DFT results

Calculations on the (100) ZrTiPt2Si2 surface (Pmn21) (7.7 Å film) with vdW-DF-C09 yield an electron work function of 4.34 eV. Calculations on a v_Sb^{×} center (site 2 of 2) in Bi2Sb2Se3Te3 (Cm) (30-atom cell, from the pure elements) with LDA (remark: doubtful: it includes the strain energy of another functional's geometry) yield an E_f of 2.60 eV. With PBEsol, we obtain for a film, in (110) orientation, of Ti2HgSn (about 7 Å thick ({101} on the underlying tetragonal axes), with Zn for the outermost Hg) a magnetization M of 0.27 μB/atom. Calculations on a S_F center in InH2F (P4/mmm) (1 in 8) with LDA (remark: doubtful: it includes the strain energy of another functional's geometry) yield an energy of substitution of 3.92 eV. Calculations on the (001) CoPdSi2 surface (P21) (9.3 Å film) with PBEsol (remark: doubtful: it includes the strain energy of another functional's geometry) yield a surface energy σ of 1.54 J/m^2. With PBE0@PBE, we obtain for the (100) Ba2SnPbO6 surface (I4/m) (8.9 Å film) a CBM depth below vacuum of 5.09 eV. Calculations on a Mo_Zr center in Hf2ZrCN2 (I4/mmm) (1 in 5) with PBE yield a density of states within about 0.4 eV of the Fermi energy of 0.256 states/eV per atom. Calculations on a two-dimensional structure of ScGe2SbSe5 (P3m1) (2 layers) with rev-vdW-DF2 (remark: doubtful) yield an electron work function of 6.38 eV. Calculations on the (0001) surface of ilmenite NiTiO3 (R-3) (4.6 Å film) with PBEsol+U yield a maximum site-projected spin moment of 1.706 μB. Calculations on an O_i^{×} center in GaAl5N6 (P31m) (36-atom cell) with r2SCAN yield a theoretical maximum gap around the Fermi energy of 4.241 eV and a theoretical energy gap between occupied and unoccupied states of 4.241 eV. Calculations on an Al_Si center (next to 1 Pd, 5 Pt and 2 Si) in Pt3PdGeSi3 (Pm) (1 in 12) with PBEsol yield a cell length a of 5.600 Å, a lattice parameter b of 3.605 Å, a lattice constant c of 6.002 Å, an average distance from the dopant site to its 8 nearest neighbors of 2.653 Å and a ΔV_atom/V_atom of 0.133 %. Calculations on a v_Zr^{×} center in HfZrTiN3 (P3m1) (24-atom cell, from the pure elements) with optB88-vdW (remark: doubtful: it includes the strain energy of another functional's geometry) yield an E_f of 2.66 eV.